Computed values

DFT (LDA) gives a neutral Sc vacancy (V_Sc) (site 1 of 2) in ordered ScGa₀.₅Al₀.₅O₃ in R3 (40-atom supercell) a net spin moment of the cell of 2.999 μB and a largest spin moment on one atom of 0.315 μB.
DFT (LDA) gives a neutral N vacancy (next to 5 Sc and 1 Y) in YSc5N6 in C2/m (36-atom cell, from the pure elements) a defect formation energy of 3.7 eV.